Simulation summary

crystal & space group & case & functional & remark & result \\
\hline
Ca6SiGeO2 & Imm2 & - & PBEsol+D3(BJ) & doubtful: it includes the strain energy of another functional's geometry & ΔH$_{mix}$ relative to Ca$_3$GeO (Imma) and Ca$_3$SiO (Imma) 0.114 meV per atom \\
Pt$_3$ZrSi$_4$ & Pm, #6 & - & r2SCAN meta-GGA & - & lattice parameter a 5.701 Å; unit-cell edge length b 3.648 Å; lattice parameter c 6.245 Å \\
InSc$_5$N$_6$ & C2/m, #12 & - & DFT (PBE) & - & min. optical phonon freq. at Γ (imag. as negative) 119.2 cm-1 \\
SnHf$_2$SiO$_8$ & P-1, #2 & - & DFT (PBE) & - & calculated E$_g$ 3.14 eV \\
AgZr$_3$ & P4/mmm, #123 & Sc substitutional on Zr (site 1 of 2), under -1% of biaxial strain in the (001) plane, 16.7% Sc & DFT (PBEsol) & - & lattice parameter a 4.301 Å; lattice parameter c 4.430 Å; doped-site bond distance d$_{avg}$, averaged over the 12 nearest neighbours 3.072 Å; atomic volume change ΔΩ/Ω$_0$ 0.611 % \\
AuCu3-type In$_3$Y & - & neutral In-site vacancy, 32-atom cell & DFT (PBEsol) & - & electronic density of states near the Fermi level (within about 0.4 eV) 0.428 states/eV per atom \\
HfMnO$_3$ & R3c, #161 & - & DFT (PBE) & - & lattice parameter a 5.384 Å; lattice parameter c 14.47 Å \\
Al$_2$YLaO$_6$ & I-42m, #121 & - & DFT (PBEsol) & - & E$_f$ -3.43 eV/atom \\